Q: What does r2SCAN ΔSCF on HSE06 geometries give for a Zn atom (bonded to 4 O at 1.93 to 2.15 Å; 3.7 Å from the defect's centre; 1.1 Å into the amorphous InGaZnO4 from the interface) at an O vacancy with added H (charge +3; 2.4 Å into the amorphous InGaZnO4 from the interface) in a stack of amorphous InGaZnO₄ with an amorphous SiO₂ overlayer (model #2) (remark: atoms' shifts narrowly missed their lab check; one small model of the interface; includes a wider rearrangement of the stack; an unsure alignment; atoms move off their sites; the passivant doesn't stay bonded at the defect)?
A: The Zn 2p chemical shift from the average binding energy in the bulk-like region of the amorphous InGaZnO₄ in the absence of the defect is 0.46 eV.

Task: estimate the r2SCAN on HSE06 geometries result for a defect pair of an Y-on-Al substitution and a Zn-on-Al substitution in α-Al₂O₃ (charge +2, spin 3/2, about C1 symmetry, nucleus: O with 3 Al at 1.91 to 2.13 Å, with the most spin) (remark: the ground state is unsure; in a test radical the isotropic part was over 25% off the all-electron value).
Answer: isotropic hyperfine interaction with the oxygen-17 nucleus -27.3 MHz and axial component of the ¹⁷O hyperfine tensor, (A∥ − A_iso)/2 -32.5 MHz

Q: What does HSE06-D3(BJ)//r2SCAN+rVV10 give for a neutral N atom on Si's site in −3.0% biaxially strained Si(001)-2×1 with H termination (simulation box cross-sectional area: 2.22 nm2) (remark: its k-points omit Γ, so the gap may be too wide)?
A: The calculated gap of the thin slab with its surface states (with N in the top atomic layer, without that site's H) is 1.55 eV, the highest occupied level of the slab (with N in the top atomic layer, without that site's H, relative to vacuum) is -5.13 eV and the lowest unoccupied level of the slab (with N in the top atomic layer, without that site's H, relative to vacuum) is -3.58 eV.

Task: estimate the HISS result for an As dangling bond (backed by one As, one Ga and one In) near the interface of Al2O3 on As-terminated In0.5Ga0.5As(001) (1.4 Å into the In0.5Ga0.5As from interface 2, the lower As-terminated (001) face of In0.5Ga0.5As against Al2O3, total charge 0, reaction: As-H + H′2 → As-H′ + HH′) (remark: one path at one site in one model; an end point may not be fully relaxed; the path dips below its start; not checked against measurements).
Answer: ΔE_IS relative to a lone neutral passivated DB and H₂ gas 0.16 eV

Q: What does r2SCAN with semicore states give for an In atom (bonded to 6 O at 2.07 to 2.28 Å) in amorphous In-Zn oxide (In:Zn = 5:1) (defect-free, quenched sample 3) (remark: such values missed their lab check, which had only other elements; a learned potential made the glass; the sign means little, as η is near 1)?
A: The ¹¹⁵In NMR quadrupolar coupling parameter C_Q is 162 MHz.

Task: estimate the r2SCAN result for Zr on Si's site next to a vacancy of O in α-quartz SiO2 (P3221) (net spin 0 μB at charge +2 and 1 μB at charge +1, in a metastable form at charge +2) (remark: one charge is never the lowest (negative U); such energies were too low in their lab check).
Answer: vertical emission energy for radiative electron capture at charge state +2 2.70 eV and E_abs for hole photoemission to the valence band from q = +2 (vertical) 3.90 eV

Task: estimate the r2SCAN+rVV10 on r2SCAN geometries result for an added Ta atom in a-SiN:H (H content 20 at.%) (average of the lowest-energy sites of the cells) (remark: not checked against measurements; the glass is a bond-switching model; the guest binds to a flaw of the glass in some cells).
Answer: (4+/2+) level relative to the valence band maximum 0.53 eV

Q: What does rev-vdW-DF2 give for an ordered monolayer of the aminosilane C15H35NOSi (O-H* + R-SiMe2(NMe2) → O-SiMe2R* + HNMe2, R = 11-hydroxyundecyl) on 4H-SiC(0001), with one OH on each top Si atom (areal density 2.04 nm⁻², 1-molecule supercell) (remark: this kind of calculation missed its lab check; on the hexagonally stacked one of this polytype's two terraces; such changes were mostly too negative; the uncoated slab has two close forms, which differ in work function; the reference surface relaxed to a lower form)?
A: The change in work function after coating, taken as the vacuum-level step with band bending neglected is 0.16 eV.